Calculations on the reaction Si-H + HBr → Si-Br + H2 of one molecule with one Si-H bond in hydrogenated amorphous silicon, with 10% H (modelled as H12Si108) (at one 1.49 Å bond picked for a low transition state, with the attacked Si bonded to H at 1.49, Si at 2.32, Si at 2.32 and Si at 2.35 Å, and the leaving H to 1 Si) with r²SCAN on r²SCAN+rVV10 geometries (remark: barely checked against measurements; a learned potential made the glass; other bonds change too; some cells of the glass have a lower form; probably about 0.2 eV too low, to judge by coupled cluster on molecules; the highest of 3 saddles; a higher saddle may lie on the way) yield a transition-state energy (relative to the free gas and the empty glass) of 0.41 eV. With PBE0-D3(BJ) on r²SCAN+rVV10 geometries, we obtain for the reaction B-O + H2S → B-SH + H-O of one molecule with one B-O bond in BPSG (Si28B6P4O75 model, Si:B:P = 14:3:2) (at one 1.35 Å bond picked as typical, with the attacked B bonded to 3 O, and the leaving O to 1 B and 1 Si at an angle of 142° to the bond) (remark: barely checked against measurements; the glass is a bond-switching model; probably about 0.2 eV too low, to judge by coupled cluster on molecules) a transition-state energy (relative to the free gas and the empty glass) of 1.90 eV and an activation barrier (from the molecule's lowest state beside the bond) of 2.04 eV.